crystal  symmetry  system  theory  work function [eV]
HfMo  Cmmm  (010) surface plane, 7.4 Å film  rev-vdW-DF2  4.4
Hf4PdCd  C2/m  (100) surface plane, 17.8 Å film  DFT (PBEsol)  3.4
TiW7  Cmmm  (010) surface plane, 11.2 Å film  DFT (r2SCAN)  4.8
NbMoS4  Cm  two-dimensional crystal, 2 layers  DFT (LDA)  6.3
CoNiSi2  Pmc21  (010) surface, 11.5 Å film  DFT (PBEsol)  4.3
Ca3Cu2O4Cl2  I4/mmm  (101) surface, 3.8 Å film  DFT (r2SCAN)  5.2
TiRuSi  Pnma  (001) surface plane, 3.6 Å film  DFT (PBE)  3.9
tetragonal LaC2  I4/mmm  (110) surface, 8.4 Å film  DFT (PBE)  2.4
MgPb  Pmma  (100) surface, 8.0 Å film  DFT (PBEsol)  3.8
B1 lutetium monoselenide  -  (110) surface plane, 11.9 Å film  PBE+D4  3.3
Ti2SiGe  -  (100)-oriented film, about 7 Å thick (on the ordered crystal's own axes)  DFT (PBEsol)  4.0
B2 LaZn  -  (110) surface plane, 8.0 Å film  DFT (r2SCAN)  3.2